{"compound": "thorium ruthenium silicide (ThRuSi₃)", "space_group": "I4mm", "system": "(103) surface plane", "method": "r2SCAN", "surface energy σ [J m-2]": 1.7}
{"compound": "LuTiTaO6", "space_group": "P21/c", "system": "(011) surface", "method": "r2SCAN", "surface energy σ [J m-2]": 1.2}
{"compound": "CuPdTe4", "space_group": "P2/m", "system": "(10-2) surface", "method": "r2SCAN+rVV10", "remark": "perhaps lowered by a distortion", "surface energy σ [J m-2]": 0.5}
{"compound": "HgCdTe2", "space_group": "R3m", "system": "(01-18) surface", "method": "r2SCAN+rVV10", "surface energy σ [J m-2]": 0.3}
{"compound": "Ag₁₆Mg₇CdGe₈O₃₂(101) surface", "space_group": "I-4", "method": "r2SCAN", "remark": "may be polar", "surface energy σ [J m-2]": 0.9}
{"compound": "ZrVSn intermetallic", "space_group": "I4/mmm", "system": "(110) surface plane", "method": "r2SCAN", "surface energy σ [J m-2]": 1.5}
{"compound": "Sr2IrO5", "space_group": "Pnma", "system": "(100) surface", "method": "r2SCAN", "surface energy σ [J m-2]": 0.8}
{"compound": "mercury rhodium sulfide (HgRh₂S₄)", "space_group": "Fd-3m", "system": "(100) surface plane", "method": "r2SCAN", "remark": "may be polar", "surface energy σ [J m-2]": 0.9}
{"compound": "La₂Au intermetallic", "space_group": "Pnma", "system": "(112) surface plane", "method": "r2SCAN", "surface energy σ [J m-2]": 0.9}
{"compound": "Ti(CO₃)₂(001) surface", "space_group": "P2₁/c", "method": "r2SCAN", "surface energy σ [J m-2]": 0.5}
{"compound": "HfSe₂S(001) surface", "space_group": "P2₁/m", "method": "r2SCAN+rVV10", "surface energy σ [J m-2]": 0.2}
{"compound": "In₂₈Ga₃AsO₄₈(1-11) surface", "space_group": "P-1", "method": "r2SCAN", "remark": "may be polar", "surface energy σ [J m-2]": 1.0}